Computed values

[r2SCAN+rVV10] Fm3̄m TiC(100)/P2₁/m MoTe₂(001): work of separation (WoS) = 0.579 J/m^2, shortest nearest-neighbor distance across the interface = 2.87 Å, contact potential Vc = -0.185 eV
[r²SCAN] DyB₂C in P4₂/mbc (remark: 4f moments left out): magnetic moment = 0.00 μB per atom
[r2SCAN+rVV10] I-4 Ni3P(110) on Fm-3m SrS(100): shortest nearest-neighbor distance across the interface = 2.34 Å, interfacial dipole = 1.80 eV
[r2SCAN+rVV10] Fm3̄m TiN(100)/F4̄3m GaSb(100): shortest nearest-neighbor distance across the interface = 2.02 Å, interfacial dipole = -1.52 eV
[r²SCAN] AuGa2 on CdSe(000-1): interfacial energy γ = 0.275 J/m^2
[a dielectric-dependent hybrid + SOC] SrₓCa₁₋ₓSnO₃ (x = 0.5)/NaTaO₃ heterostructure (substrate: SrTiO₃(001)) (remark: this method failed a lab check: barrier for electrons): conduction band offset ΔEc (positive if lower in Sr₀.₅Ca₀.₅SnO₃) = -0.192 eV
[r2SCAN+rVV10] P4₂/mnm MgF₂(110)/Pn3̄m SiC₂N₄(110): work of separation (WoS) = 0.139 J/m^2, shortest nearest-neighbor distance across the interface = 2.19 Å, interfacial dipole = 2.38 eV
[r2SCAN+rVV10] P6₃/mmc Ti(0001)/P6₃/m Si₃N₄(101̄0) (remark: this method failed a lab check: work of separation): work of separation (WoS) = 4.41 J/m^2
[r2SCAN+rVV10 with HSE06 band edges] P1̄ In₄Sn₃O₁₂(011̄) on a Fm3̄m ZrO₂(111) substrate: valence band offset ΔEv (positive if lower in ZrO₂) = -0.358 eV, conduction band offset ΔEc (positive if lower in ZrO₂) = -2.57 eV
[r2SCAN+rVV10 with HSE06 band edges] P3̄m1 La₂O₃(0001) on an Immm Sr₂PdO₃(001) substrate: valence band offset ΔEv (positive if lower in Sr₂PdO₃) = -0.421 eV, conduction band offset ΔEc (positive if lower in Sr₂PdO₃) = 2.82 eV
[G0W0 with spin-orbit coupling] Sr(BF₄)₂ in P4̄n2: theoretical energy gap = 13.68 eV
[r2SCAN+rVV10] P4/nmm BiOCl(001)/Imma MgB₇(010): work of separation (WoS) = 0.684 J/m^2, shortest nearest-neighbor distance across the interface = 1.94 Å, interfacial dipole = 1.14 eV
[r2SCAN+rVV10 with HSE06 band edges] Pm3̄m HoRh(100) on a Fm3̄m CaO(100) substrate, fit 2 (remark: this method failed a lab check: a barrier's change between two metals on one substrate; 4f levels left out): electron Schottky barrier = 1.82 eV, hole Schottky barrier = 3.49 eV
[r2SCAN+rVV10 with HSE06 band edges] Fd3̄m ZrW₂(110) on a F4̄3m ZnS(110) substrate (remark: this method failed a lab check: a barrier's change between two metals on one substrate): electron Schottky barrier = 0.837 eV, hole Schottky barrier = 2.57 eV
[r2SCAN+rVV10 with HSE06 band edges] I-42m Ag2ZnSnS4(001) on P-4m2 InGaP2(001) [zincblende (100)]: valence band offset ΔEv (positive if lower in InGaP₂) = -1.02 eV, conduction band offset ΔEc (positive if lower in InGaP₂) = -1.47 eV
[r2SCAN+rVV10] Sc-Zr-Bi compound ScZr₈Bi in Cmmm: crystallographic density Dx = 7.05 g cm⁻³, cohesive energy = 5.57 eV per atom, DOS(EF) = 0.844 per eV per atom
[r2SCAN+rVV10 with HSE06 band edges] Fm3̄m NiO(100) on an I4mm Pb₂ZrTiO₆(110) [perovskite (100)] substrate: valence band offset ΔEv (positive if lower in Pb₂ZrTiO₆) = 0.372 eV
[r2SCAN+rVV10] Fm3̄m NaBr(100)/Pmn2₁ AgCd₂GaS₄(100): work of separation (WoS) = 0.262 J/m^2, shortest nearest-neighbor distance across the interface = 2.82 Å, interfacial dipole = -1.06 eV
[r2SCAN+rVV10] Pnma SrHfO₃(101)/Fd3̄m Ge(100), fit 3: work of separation (WoS) = 1.02 J/m^2, shortest nearest-neighbor distance across the interface = 1.91 Å, interfacial dipole = -1.62 eV
[r2SCAN+rVV10] Fm3̄m Pt(110)/Pnma Rb₂ZnCl₄(001) (remark: this method failed a lab check: work of separation): work of separation (WoS) = 0.633 J/m^2
[r2SCAN+rVV10] Pm3̄m KTaO₃(100)/F4̄3m ZnSe(100), fit 2: work of separation (WoS) = 1.05 J/m^2, shortest nearest-neighbor distance across the interface = 1.86 Å, interfacial dipole = -2.71 eV
[r2SCAN+rVV10] Fm3̄m CaF₂(111)/P4₂/mnm MgSb₂O₆(001): work of separation (WoS) = 1.04 J/m^2, shortest nearest-neighbor distance across the interface = 2.05 Å, interfacial dipole = -0.738 eV
[r2SCAN+rVV10] R3̄c AlF₃(011̄2)/Pbcn MgNb₂O₆(010): work of separation (WoS) = 1.01 J/m^2, shortest nearest-neighbor distance across the interface = 1.81 Å, interfacial dipole = 0.610 eV
[r2SCAN+rVV10] Fm3̄m SrS(100)/Pm3̄m BaSnO₃(100): work of separation (WoS) = 2.22 J/m^2, shortest nearest-neighbor distance across the interface = 2.50 Å, interfacial dipole = -0.0961 eV
[r2SCAN+rVV10 with HSE06 band edges] F4̄3m GaAs(110) on a F4̄3m AlAs(110) substrate: valence band offset ΔEv (positive if lower in AlAs) = 0.645 eV, conduction band offset ΔEc (positive if lower in AlAs) = -0.0289 eV; vs measured: the interface of GaAs with AlAs: valence band offset 0.44 eV (in size, photoemission), conduction band offset 0.29 eV (AlAs's edge is the higher, 300 K)
[r2SCAN+rVV10 with HSE06 band edges] Pnma Sn₂S₃(101) on a F4̄3m AlP(110) substrate: valence band offset ΔEv (positive if lower in AlP) = 0.935 eV, conduction band offset ΔEc (positive if lower in AlP) = -0.106 eV
[r²SCAN] YRu₂Si₂ (yttrium ruthenium silicide) in I4/mmm: theoretical energy gap = 0.00 eV
[r²SCAN] Ti₂GaN (titanium gallium nitride) in R3̄m: shear modulus G = 105 GPa, Young's modulus E = 261 GPa
[r2SCAN+rVV10] P6₃mc MgTe(101̄0)/P4₂/mnm SnO₂(100): work of separation (WoS) = 0.856 J/m^2, shortest nearest-neighbor distance across the interface = 1.97 Å, interfacial dipole = -0.159 eV
[r2SCAN+rVV10] P6̄2m TaN(101̄0)/Fd3̄m ZnGa₂O₄(111): shortest nearest-neighbor distance across the interface = 2.00 Å, interfacial dipole = 1.38 eV
[r²SCAN] Co-Ni compound Co₃Ni in Pmma: volume = 10.6 Å³ per atom
[r2SCAN+rVV10] Fm3̄m SrSe(100)/F4̄3m GaSb(100): work of separation (WoS) = 0.617 J/m^2, shortest nearest-neighbor distance across the interface = 2.65 Å, interfacial dipole = -1.44 eV